Simulation summary

compound & space group & system & method & result \\
\hline
orthorhombic Sc2AlN3 & Immm, No. 71 & (001) surface plane, 9.2 Å film & PBE & surface formation energy 2.53 J/m² \\
monoclinic ordered BiTa0.5Nb0.5O4 & Pm, No. 6 & - & SevenNet-0 (machine-learned potential) & highest Γ-point phonon frequency of the simulation cell 723.5 1/cm \\
rhombohedral CdSnAs2 & R-3m, No. 166 & (11-20) surface plane, 4.0 Å film & LDA & ionization energy 5.18 eV \\
tetragonal Sr2CuO4 & I4/mmm, No. 139 & (001) surface plane, 18.6 Å film & PBE & E_vac − EF 3.82 eV \\
monoclinic GaScSb2SeTe5 & Pm, No. 6 & - & PBE & mh* (harmonic average over directions) 0.448 m0 \\
TaMoN2 & P-3m1 & - & PBEsol & DOS near EF (about ±0.2 eV) 0.386 states/eV per atom; mean magnitude of the group velocity on the Fermi surface 6.278 10⁵ m/s \\
rock-salt SnTe & Fm-3m & neutral Sn-on-Te antisite, 32-atom cell, Te-rich & SevenNet-0 (machine-learned potential) & ΔEf 1.49 eV \\
NbPO5 & P4/nmm & neutral Nb vacancy, 28-atom cell & SCAN & calculated widest band gap in the vicinity of the Fermi level 2.392 eV; calculated energy of the lowest unoccupied state relative to the highest occupied state 0.000 eV \\